DFT results

Nb in Im-3m, no. 229, substitutional Cr on the Nb site at the 1/2⟨111⟩ screw dislocation, Burgers vector 1/2⟨111⟩, line along ⟨111⟩, one defect per 8.5 Å of line; DFT-PBEsol; nearest-neighbor distance of Cr at the dislocation core 2.64 angstrom; net charge of Cr at the dislocation core from Löwdin population analysis 0.34 e; separation between the most favourable binding site and the centre of the dislocation core 8.9 angstrom; Voronoi excess volume of its most favourable core site before segregation -0.6 %
Ru in P6_3/mmc, no. 194, interstitial S (S_i) diffusion, in the fastest direction, within the (001) plane, under 1 bar each of H2S and H2, as if the solution stayed dilute and no compound formed; r2SCAN+rVV10 + harmonic transition-state theory on rescaled r2SCAN geometries and vibrations (remark: not checked against measurements; the small cell strains the interstitial, raising its energy; the small cell strains the saddle, raising its energy); log10 P (permeability in atoms/m/s, T = 100 °C) -48.1; log10 P (permeability in atoms/m/s, T = 400 °C) -17.9; log10 P (permeability in atoms/m/s, T = 800 °C) -3.8
α-Al2O3(0001) covered by 5.1 terminal F and 5.1 bridging F atoms per nm², etch step *AlF2 + *O + HF(g) + HF(g) → *AlF2-F + *O-H + HF(g) (HF splitting its H-F bond over AlF2 and O, with a second HF as the proton's relay), 1.37 nm² cell; HSE06-D3(BJ)//r2SCAN+rVV10; calculated band gap of the thin slab before the reaction step, including surface states 7.61 eV; energy of the highest occupied state of the initial slab, referenced to vacuum -11.19 eV; LUMO level of the slab before the etch step (E_vac = 0) -3.59 eV
amorphous SiO2 with 4.1 OH per nm², reaction O-H* + O-Ni(acac)* → (O)2Ni* + Hacac (later ligand exchange; following O-H* + Ni(acac)2 → O-Ni(acac)* + Hacac; the grafted Ni is bonded to one O, one OH and one Si of the surface), 1.45 nm² cell; HSE06-D3(BJ)//r2SCAN+rVV10 (remark: not checked against measurements; a structure isn't fully relaxed; one patch of a glass that a learned potential made); reaction energy to the separated products at the best site found 2.12 eV
the reaction ZrI4* → ZrI3* + I* on Al-terminated D023-ZrAl3(110); r2SCAN+rVV10//rev-vdW-DF2 (remark: the same calculation in rev-vdW-DF2 missed its lab check); E_a from the adsorbed reactant 0.63 eV; TS energy vs. gas-phase reactant -2.26 eV
IrF6(ads) → IrF5(ads) + F(ads) on Ir(211) at a NH precoverage of 7.3 nm⁻², 1.09 nm² cell; rev-vdW-DF2 (remark: this method missed its lab check on clean surfaces' barriers; the layer rearranges into a higher form than its reference, and a lower one may exist); TS energy vs. gas-phase reactant -2.44 eV
C in Fd-3m, no. 227, carbon vacancy at the pure-edge Lomer dislocation, Burgers vector 1/2⟨110⟩, line along ⟨110⟩, glide plane (001), core structure: 5/7 ring, one defect per 10.1 Å of line; HSE06 on r2SCAN geometries (remark: not checked against measurements; the crystal between the cell's cores is strongly sheared); charge transition level ε(-2/-3) at the dislocation core, relative to the bulk VBM 4.41 eV; (+2/+1) transition level above the bulk valence band maximum for the defect in bulk material 0.24 eV; (+1/0) transition level above the bulk valence band maximum for the defect in bulk material 0.75 eV; (0/-1) transition level above the bulk valence band maximum for the defect in bulk material 2.27 eV; (-1/-2) transition level above the bulk valence band maximum for the defect in bulk material 4.81 eV
β-Si3N4, C-for-Si substitution adjacent to a C-for-Si substitution (CSi–CSi), net spin 0 μB at charge 0 and 1 μB at charge -1, in a metastable form at charge 0; r2SCAN + one-dimensional multiphonon theory with HSE06 coupling (remark: one charge is never the lowest (negative U); the pair isn't bound at some charges; other routes probably dominate; such values missed their lab check badly, and real capture can be far faster); electron capture cross section by direct multiphonon emission at 300 K for the defect in charge state 0 2.4e-21 cm²; σ_p(T = 300 K) for direct multiphonon capture of a hole at a defect of charge -1 4.6e-18 cm²
wurtzite AlN in P6_3mc, no. 186, Co-for-Al substitution (CoAl), charge +1, spin 5/2, about C3v symmetry, nucleus: Al with 4 N at 1.88 to 1.92 Å, 3.1 Å from the atom with the most spin, mean of 3 alike; DD-PBE0 on HSE06 geometries (remark: the isotropic part lacks core polarization); ²⁷Al Fermi contact coupling A_iso -0.39 MHz; ²⁷Al anisotropic hyperfine constant b (A∥ = a + 2b) 0.86 MHz
clean, dimerized Si0.5Ge0.5(100) with p(2x2) dimer buckling, C atom (bonded to 2 F and C, and to Si of the surface) of intact adsorbed hexafluorobutadiene, coverage 0.82 per nm²; HSE06 ΔSCF on r2SCAN+rVV10 geometries (remark: its lab check passed, but had no case like this; one random arrangement of the alloy); C 1s core ionization energy (relative to the vacuum level of the surface with no adsorbate, calibrated using one experimental peak) 293.66 eV
bare Mo(110), band of the rock of CH3 bonded to C (the highest in wavenumber of 3 such; one mode per cell) at the reacting site after the step AlMe2(OiPr) → AlMe(OiPr)* + Me*, 1.1 nm² cell; r2SCAN+rVV10 (remark: the product may have lower forms); contribution of the assigned motion to the band 68 %
an adlayer of Cp on Al-terminated NiAl(100), 1.0 nm² cell; RPBE//rev-vdW-DF2 (remark: not checked against measurements; a forced packing, past saturation); average formation energy per adsorbate at a coverage of 5.0 nm⁻², relative to gas-phase CH4 and H2 6.90 eV; average formation energy per adsorbate at a coverage of 6.0 nm⁻², relative to gas-phase CH4 and H2 7.50 eV
interstitial Rh in amorphous Zr2Al2O7, charge +3, mean over cells' lowest sites; DFT-r2SCAN (remark: a learned potential made the glass); net atomic charge of Rh from Bader analysis 1.30 e; net magnetic moment (spin) 0.0 μ_B
hydroxyl-covered monoclinic HfO2(-111) with OH densities of 2.3 nm⁻² (terminal) and 2.3 nm⁻² (bridging), N atom (in C16H40N4Ta; bonded to C and Ta) of reacted Ta(NtBu)(NEt2)3 (turned into C16H40N4Ta (with H from the slab, on O)), coverage 0.57 per nm²; r2SCAN on r2SCAN+rVV10 geometries (remark: other products may be lower); Bader effective charge of nitrogen in the ground state -1.27 e; N Bader charge (core-hole state, incl. hole charge) -1.15 e; increase in the adsorbate's Bader electron population with the core hole (an overestimate of the charge transfer) 0.13
bare Pt(111), ordered monolayer of the amine C4H11N (R-NH2 → RNH2*, R = butyl); BEEF-vdW on rev-vdW-DF2 geometries (remark: this kind of calculation missed its lab check); most favourable monolayer density in terms of energy per molecule (of 3.75, 4.28 and 5) 3.75 molecules/nm²
cubic SrTiO3 in Pm-3m, P on O's site; DD-RSH-CAM (remark: this charge state isn't settled); r_min(P–O), charge state q = +7 1.52 angstrom; off-centre displacement of the P atom at charge +7 1.05 angstrom